Q: What does rVV10 give for Zr₃SnSTe₇ in No. 156 (-2.4% isotropic strain within the (0001) plane)?
A: The electronic DOS in a window of about ±0.4 eV centered on the Fermi energy is 0.441 states/eV per atom, the strain energy E_s is 9.368 meV/atom and the average of the two in-plane principal stresses (tension taken as positive) is -1.893 GPa.